Calculated properties

When the neutral complex [Y(C6H4O2)(OH)(H2O)5] in water (dodecahedral, singlet, ligand bound by 2 phenolic O; ligand, in any protonation state: catecholate) is calculated with ωB97M-V/SMD//B3LYP-D4 with no outer waters, the intrinsic atomic orbital charge on Y is 1.35 e, the intrinsic atomic orbital charge on the catecholate ligand is -1.37 e, the intrinsic atomic orbital charge on the hydroxide ligand is -0.59 e, the mean intrinsic atomic orbital charge per water ligand is 0.12 e and the intrinsic atomic orbital charge on the most positive H is 0.429 e.